[HSE06 ΔSCF] commensurately grown Si₀.₅Ge₀.₅ on the (001) surface of silicon, Ge atom (bonded to 2 Ge at 2.46 Å and 1 Si at 2.46 Å; 3.6 Å from the defect's centre; 4.7 Å into the Si0.5Ge0.5 from the interface) at a Si vacancy (charge -2; 2.1 Å into the Si0.5Ge0.5 from the interface) in a stack (remark: atoms' shifts narrowly missed their lab check; one small model of the interface): ΔBE(Ge 2p) vs. the interior average of defect-free Si₀.₅Ge₀.₅ = -0.94 eV
[rev-vdW-DF2//r²SCAN+rVV10] initially unpassivated AlN(101̄0) with chlorine adsorbed to an areal density of 13.0 atoms/nm², reaction Cl(g) → Cl(surface), simulation cell with a 0.93 nm² cross-section parallel to the surface (remark: not checked against measurements; a rebuilt layer, which a real surface needn't reach): avg. reaction energy, zero to current coverage = -2.69 eV
[r2SCAN meta-GGA] amorphous HfO₂ initially with 6.7 OH per nm², after 6.7 per nm² of the OH were replaced with Br, recoil ejection of HfBr3 from the surface, HfBr₃ kicked as a unit along the outward surface normal, shared ligands included, bound by 2 Hf-O and 1 Br-Hf bonds, Hf 2.07 Å below the topmost atom, 1.19 nm² supercell, T = 0 K (remark: a learned potential made the glass): average net atomic charge (Bader) per O atom bonded to it before the recoil is applied = -1.31 e
[TASK] H_i close to the Ge(001)–Al₂O₃ boundary, 0.5 Å into the amorphous Al2O3 from interface 2, the lower (001) face of Ge against Al2O3, bonded to 1 O at charge +1, bonded to 1 O at charge -1 (remark: one site in one model; one charge is only metastable; the same calculation in HSE06 missed its lab check): +1/0 CTL with respect to the VBM of Ge = 1.50 eV
[RPBE ΔSCF on r²SCAN+rVV10 geometries] clean Pt(111), C atom (in CH3; bonded to 3 H, and to Pt of the surface) of reacted SiMe3(NHSiMe3) (split into C5H16NSi2 (on Pt) and CH3 (on Pt)), surface coverage 0.94 nm⁻² (remark: its lab check passed, but had no case like this; other products may be lower): binding energy of the C 1s photoemission line (zero at the Fermi level, calibrated using one measured line) = 283.30 eV
[harmonic transition-state theory on RPBE//rev-vdW-DF2] reaction Ni(CH2CHCH2)(Cp)* → Ni(CH2CHCH)(Cp)* + H* on Ni/Si-terminated NiSi(111) precovered with 5.2 Cl per nm², 1.16 nm² of surface per periodic cell (remark: the layer rearranges into a higher form than its reference, and a lower one may exist; the search may have missed a lower arrangement of the layer; the barrier may be too low, as DFT didn't follow the whole path; may be too fast, as any rise to the separated fragments isn't counted; the reactant is unbound in this method, so this means little): log10(kf/s⁻¹) at 200 °C = -2.4, log10(kf/s⁻¹) at 300 °C = 0.0, log10(kf/s⁻¹) at 400 °C = 1.7
[HSE06-D3(BJ)//r²SCAN+rVV10 with a ωB97M-V cluster correction] H-saturated Si(100)-2×1 (two H per dimer, one on each Si), reaction Si-H* + SiH(NMe2)3 → Si-NMe2* + SiH2(NMe2)2 (ligand's swap with surface hydrogen), calculated in a cell of 1.18 square nanometers (remark: not checked against measurements): energy of adsorption of the unreacted species (exothermic taken as negative) = -0.65 eV, overall reaction energy ΔE (isolated reactants → isolated products) = 0.12 eV, relative energy of the adsorbed product state before desorption (separated reactants = 0) = -0.30 eV, desorption energy of the gaseous byproduct = 0.43 eV
[HSE06 hybrid DFT] monoclinic ZrO₂ in P2₁/c, No. 14, (Ca(Zr)–V(O)) defect complex, charge -1, spin 1/2, on the O site with 3 Zr at a mean 2.09 Å, about C1 symmetry, nucleus: Zr with 6 O at 2.04 to 2.26 Å, with the most spin (remark: hardly checked against measurements for such a metal; the orbital term is left out, and may be large; the isotropic part lacks core polarization): Zr-91 spin-dipolar hyperfine constant A_dip (A∥ = A_iso + 2A_dip) = -15.9 MHz
[harmonic transition-state theory on rev-vdW-DF2] formation of CH₃* and OH* from CH₃OH* on rhodium (211) precovered with CO at an areal density of 9.4 × 10¹⁴ cm⁻², 1.07 nm² of surface per periodic cell (remark: this method missed its lab check on clean surfaces' barriers): log10(kf/s⁻¹) at 200 °C = -7.4, log10(kf/s⁻¹) at 300 °C = -3.9, log10(kf/s⁻¹) at 400 °C = -1.4, log₁₀ of the reaction probability per gas-surface collision at 300 °C, without blocking by the layer = -14.7
[HSE06 hybrid DFT] Cu-on-Ga substitutional defect near the amorphous Al₂O₃/amorphous InGa₃Zn₂O₈ heterointerface, 0.4 Å into the amorphous InGa3Zn2O8 from interface 1, at a site bonded to 4 O, Fermi level at the VBM of amorphous InGa3Zn2O8, against fcc Cu and α-Ga (remark: one site in one model; includes a wider rearrangement of the stack; not converged with the cell's size; an unsure charge correction; a broken-symmetry spin state; its depth differs with its charge; a hybrid's energy for a metal is a doubtful reference; not checked against measurements): formation energy of the defect with charge q = +4 = -0.84 eV
[HSE06-D3(BJ)//r²SCAN+rVV10 with a CCSD(T) cluster correction] α-cristobalite SiO₂(101) surface with 4.9 single silanols/nm², etch step (*NH)2(*O)SiF + HF(g) + NH3(g) → (*NH)2SiF2 + *OH + NH3(g) (HF breaking the Si-O back bond, with NH3 as the proton's relay; NH in place of two of the site's O neighbours), computational cell spanning 1.63 nm² in the surface plane (remark: r2SCAN+rVV10 missed its lab check on barriers; a better way to the gas may need less; a higher saddle may lie on the way; a proton is already shared or passed in the adsorbed state; the products lie above the transition state; the saddle covers only a later part of the step): effective activation energy Ea,eff (largest rise from any state to any subsequent state, desorption included) = 1.68 eV
[HSE06 hybrid DFT] amorphous Al₂O₃ film on amorphous InGaZnO₄, added Cl atom (bonded to 1 O at 1.65 Å and 1 In at 2.85 Å with an angle of 92°; 2.9 Å into the amorphous InGaZnO4 from the interface) at an O vacancy with added 2 Cl (charge +2; 1.2 Å into the amorphous InGaZnO4 from the interface) in a stack (remark: one small model of the interface; includes a wider rearrangement of the stack): IAO partial charge on Cl in the ground state = 0.33 e
[RPBE] N segregated to the coincidence interface between Cu(001) and TiN(001), solute coverage 1 atom per 0.83 nm², 13:9 coincidence cell, 33.7° rotation, TiN strained 1.5% and 1.5% (remark: the same calculation in r2SCAN missed its lab check; an idealized interface, with no sites tried inside the TiN): change in Griffith work of interfacial separation per solute atom (Rice-Wang, negative if embrittling), solute on the TiN fracture surface = 0.30 eV
[rev-vdW-DF2] reaction Hf(CH3O)(MeCp)2(CH3)(NH)* + H* → Hf(CH3O)(MeCp)2(NH)* + CH4* on Hf/N-terminated HfN(100) (remark: this method missed its lab check; a much lower path may exist): activation barrier from reactants adsorbed at infinite separation = 2.20 eV
[r2SCAN meta-GGA] BN in F4̄3m, No. 216, struck B lattice atom, primary knock-on atom with 4 bonds to N, initial kinetic energy 51.4 eV, directed along [1 1 0.17], 28° from head-on with a bonded neighbor, aimed 0.3 Å wide of the B atom 2.5 Å ahead, one 184-atom simulation at 0 K (remark: not checked against measurements): E_stored (relaxed defect configuration) = 14.17 eV
[GGA-PBEsol] stepped Nb(110) surface with a single Cu adatom at a close-packed step: d(Nb)_min at the bottom of the step = 2.48 angstrom, Bader charge at the foot of the step = -0.53 e, magnitude of the Hirshfeld spin moment at the step's foot = 0.00 Bohr magnetons
[LAK on r²SCAN geometries] a-In–Ga–Zn–O with cation ratio In:Ga:Zn = 2:1:2, O atom (of a hydroxyl; neighbours Zn at 2.13 Å (which has 5 O), In at 2.21 Å (6 O), Zn at 2.21 Å (5 O); H at 0.965 Å; 0.96 Å from the defect) at interstitial H (charge -1; as a hydroxyl; nearest metals In at 2.7 Å, Zn at 2.7 Å, Zn at 2.7 Å, Ga at 2.9 Å and Zn at 3.0 Å) (remark: such values missed their lab check; a learned potential made the glass; metals trap two of the electrons, and in HSE06 such forms are almost never as stable as charge +1; includes a lasting rearrangement of the glass): ¹⁷O quadrupolar coupling constant C_Q = -7.47 MHz, asymmetry parameter of the nuclear quadrupole interaction = 0.59
[ωB97X-D3(BJ)] the gas-phase ligand exchange V(N(CH3)2)4 + SiH2Cl2 → V(N(CH3)2)3Cl + SiH2ClN(CH3)2: interatomic distance R(V-Cl) of the newly created bond in the first product = 2.23 angstrom, MBO(V–Cl) for the new bond in the first product = 0.97, first product's Hirshfeld charge on vanadium = 0.40 e, r(Si–N) for the bond formed in the second product = 1.70 angstrom, Si–N Mayer bond order in the second product (new bond) = 1.21, Hirshfeld partial charge q(Si) in the second product = 0.36 e
[HSE06 hybrid DFT] anatase TiO₂ in I4₁/amd, No. 141, (Y(Ti)–Y(Ti)) defect complex, charge -1, spin 1/2, about C1 symmetry, nucleus: O with 3 Ti at 1.93 to 1.97 Å, 2.76 Å from the atom with the most spin, mean of 2 alike: ¹⁷O isotropic hyperfine coupling constant = -5.80 MHz, ¹⁷O anisotropic hfi parameter (A∥ − a)/2 = -3.86 MHz, CQ(¹⁷O) = -1.19 MHz, nuclear quadrupole coupling asymmetry η = 0.60, net unpaired spin inside the atomic Voronoi polyhedron = 0.021 electrons, PAW-sphere s spin population of the atom = 0.001 electrons
[r²SCAN on r²SCAN+rVV10 geometries] Mo(110), with half a layer of O in threefold hollows (2×1), C atom (bonded to 3 H and C; one of 4 alike) of intact adsorbed Si(OEt)4, coverage 0.89 per nm² (remark: at best metastable, as a reacted form is lower): C Bader charge (ground state) = 0.02 e, spread of initial-state C 1s binding-energy shifts over like sites (maximum minus minimum) = 0.41 eV
[HSE06 hybrid DFT] bixbyite In₂O₃ in Ia3̄, No. 206, Ga(In) defect, ground-state configuration in each charge state (remark: not checked against measurements): transition level ε(0/+1) measured from the VBM = 0.23 eV, rate of change with pressure of ET − EV for the (+1/0) level = -13 meV/GPa, pressure coefficient of EC − ε(+1/0) = 50 meV/GPa
[B3LYP-D4/C-PCM with no outer waters] [Ta(C₅H₉NO₂)(OH)₅] dissolved in water, octahedral, singlet, ligand bound by 1 carboxyl O, protonated at amine N; ligand, in any protonation state: L-prolinate: internuclear distance between the most positively charged H and the O bonded to it = 0.969 angstrom, vibrational zero-point energy = 556.1 kJ/mol, coordination number of Ta = 6
[r²SCAN molecular dynamics] Si₂N₂O, struck Si lattice atom, sinoite-type, c < b < a setting, N_3O_1 site, 200-atom supercell, 0 K, PKA direction ~3° from [010], 31° from a nearest-neighbour bond direction, impact parameter 0.9 Å to the N atom 1.5 Å ahead (remark: this method missed its lab check in oxides; from the kinematics of one head-on collision with a free atom): threshold Xe ion energy for any lasting displacement damage = 84.6 eV, threshold electron energy for any lasting knock-on damage = 439 keV
[r2SCAN meta-GGA] amorphous gallium zinc oxide with an atomic Ga:Zn ratio of 5:1, Ga atom (bonded to 5 O; to 4 O without the defect; 2.59 Å from the defect) at interstitial H (charge -1; as a hydroxyl; nearest metals Ga at 2.4 Å, Ga at 2.6 Å, Zn at 2.6 Å, Ga at 2.7 Å and Zn at 2.9 Å) (remark: not checked against measurements; a learned potential made the glass; metals trap two of the electrons; includes a lasting rearrangement of the glass; without the cell's charged background, about 0.2 eV higher per unit of positive charge; with the core hole its sign may differ): ΔEB(Ga 1s, initial state) with respect to the pristine-film Ga average = 0.55 eV, defect-induced initial-state shift in the Ga 1s binding energy of the same atom = 0.34 eV
[optB88-vdW//rev-vdW-DF2] the reaction CH3N(C)CHCH(O)N(CH3)CH3* → CH3N(C)CHCH(O)N(CH2)CH3* + H* on Co(0001) (remark: not checked against measurements): energy of reaction with all species adsorbed separately = 0.18 eV
[HSE06 hybrid DFT] hexagonal La2O3 in P-3m1, Zn on La's site, charge 0, spin 1/2, about Cs symmetry, nucleus: La with 7 O at 2.34 to 2.79 Å, 2.75 Å from the atom with the most spin, mean of 2 alike (remark: a lower, rearranged state exists; the isotropic part lacks core polarization): isotropic hyperfine constant a_iso of ¹³⁹La = -14.6 MHz, anisotropic ¹³⁹La hyperfine coupling constant b (A∥ = a + 2b) = -1.08 MHz
[HSE06 hybrid DFT] V_O + Cl near the interface of a-La₂O₃ on a-SiO₂, 1.8 Å from interface 1 on the amorphous La₂O₃ side (remark: one site in one model; shallow levels aren't counted; includes a wider rearrangement of the stack): stable charge state at the VBM of amorphous La₂O₃ = 1 e, stable charge q with the Fermi energy at the amorphous La₂O₃ conduction-band edge = -1 e
[r²SCAN+rVV10] (0001) surface of β-Si₃N₄ bearing 6.0 NH₂ and 6.0 NH per square nanometer, band of the antisymmetric N-H stretch of weakly hydrogen-bonded NH2 bonded to Si (3 modes per cell) at the reacting site before the step N-H* + Si(nPr)(OMe)3 → N-Si(nPr)(OMe)2* + MeOH, cell covering 1.5 square nanometres (remark: not checked against measurements): IR intensity per cell from the dynamic dipole normal to the surface = 11 km/mol
[HSE06 hybrid DFT] alpha-Al2O3 in R-3c, As on Al's site, net spin 0 μB at charge -2 and 1 μB at charge -3 (remark: one charge is never the lowest (negative U)): transition level ε(-3/-2) measured from the VBM = 7.70 eV, transition level ε(-3/-2) measured down from the CBM = 0.42 eV
[PBEsol on r²SCAN geometries] TiAlN₂ in I4₁/amd, No. 141, Sbᵢ defect, chemically ordered alloy (remark: not checked against measurements; it pushes an atom of N off its site): solution energy of Sb relative to bulk Sb = 13.89 eV
[PBEsol on r²SCAN geometries] NbAl₃ in I4/mmm, No. 139, vacancy-mediated migration of Pd, at an Al lattice site with a paired Al vacancy, rich limits bounded by the pure elements or by spontaneously forming vacancies, no competing compounds included (remark: the same calculation in r2SCAN missed its lab check; diffusion in real samples may be far faster): Ea for diffusion, equilibrium cv, Nb-rich = 3.92 eV, Ea for diffusion, equilibrium cv, Al-rich = 4.49 eV
[r2SCAN meta-GGA] a-In–Ga–Zn–O with cation ratio In:Ga:Zn = 3:2:1, Ga atom (bonded to 4 O; to 5 O without the defect; 3.60 Å from the defect) at an O vacancy (charge +2; the missing O was bonded to 1 In and 2 Ga; nearest metals In at 1.9 Å, Ga at 2.2 Å, Ga at 2.7 Å, Ga at 3.4 Å and Ga at 3.5 Å) (remark: such values missed their lab check; a learned potential made the glass; includes a lasting rearrangement of the glass): C_Q (e²qQ/h) of ⁷¹Ga = -24.1 MHz, asymmetry parameter of the nuclear quadrupole interaction = 0.37